Simulation summary

Compound & Symmetry & System & Functional & Remark & Result & measured \\
\hline
monoclinic ZnCdGa$_{4}$O$_{8}$ & C2/m & - & HISS & - & volume per atom 10.6 Å3/atom & - \\
tetragonal CaPdAuP$_{2}$ & I$\bar{4}$m2 & - & GGA-PBEsol & - & min. optical phonon freq. at Γ (imag. as negative) 43.74 cm⁻¹; ρ$_{ab}$ (phonon-limited, 300 K) 40.63 μΩ·cm; c-axis ρ$_{e}$-ph at 300 K 24.81 μΩ·cm; electron-phonon coupling parameter 0.560; electron mean free path at 300 K 5.845 nm & - \\
monoclinic Mg$_{2}$ZnCdSe$_{4}$ & Cm & - & LDA & - & E$_{form}$ -0.91 eV atom⁻¹ & - \\
MgZnO2 & P-6m2 & +3% biaxial strain in the (10-10) plane, other dimensions held & GGA-PBEsol & - & strain-induced change in total energy 16.42 meV per atom; mean in-plane stress σ$_{∥}$ (positive = tensile) 8.150 GPa & - \\
tetragonal W$_{4}$MoAl & P4/mmm & - & GGA-PBEsol & - & bulk modulus 257 GPa & - \\
RbVTe3 & C2221 & on the lattice of CsVTe3 & vdW-DF-cx & doubtful & electronic density of states near the Fermi level (within about 0.2 eV) 0.288 states/eV per atom & - \\
ScSb2 & I4/mcm & - & MACE-MPA-0 (machine-learned potential) & - & volume per atom 25.1 Å3/atom & - \\
tetragonal BaHgAsH & P4/nmm & - & HSE06 & doubtful: it relaxed to a cell whose proportions differ from the given one's by over 8% & electronic density of states near the Fermi level (within about 0.2 eV) 0.069 states/eV per atom & - \\
tetragonal In$_{2}$GaAsP$_{2}$ & I$\bar{4}$m2 & - & LDA & without LO-TO splitting & highest optical phonon frequency at Γ 337 cm⁻¹ & - \\
tetragonal KHI$_{2}$ & I4/mcm & (001) in-plane biaxial strain of +3%, no out-of-plane cell relaxation & r²SCAN & - & strain-induced change in total energy 6.152 meV per atom; mean in-plane stress σ$_{∥}$ (positive = tensile) 0.865 GPa & - \\
tetragonal AgGa$_{3}$As$_{2}$Se$_{2}$ & P$\bar{4}$m2 & +2.4% (110) biaxial strain & HSE06 & - & volume per atom 24.6 Å3/atom & - \\
Ti2Rh & I4/mmm & - & LAK & - & volume per atom 15.9 Å3/atom & - \\
Ba3Cu2O5 & Immm & - & HSE06 & - & volume per atom 16.2 Å3/atom & - \\
rock-salt ZrC & Fm-3m & -1.5% biaxial strain in the (110) plane & r²SCAN & - & theoretical density 6.704 g/cm³; average nearest-neighbor distance ⟨d$_{NN}$⟩ 2.320 Å; shortest C–X distance (X in the first shell) 2.320 Å; first-shell C bond distance (max.) 2.348 Å; strain perpendicular to the (110) plane 0.798 % & unstrained ZrC (fcc, Fm-3m): density = 6.56 g/cm³ \\
tetragonal ordered Rb$_{1.5}$K$_{0.5}$S & P$\bar{4}$m2 & - & GGA-PBEsol & - & E$_{form}$ -1.04 eV atom⁻¹ & - \\
hexagonal close-packed Al & - & shear strain of +3.6% between the [1$\bar{1}$00] and [0001] directions & GGA-PBEsol & doubtful & strain-induced change in total energy 2.070 meV per atom & - \\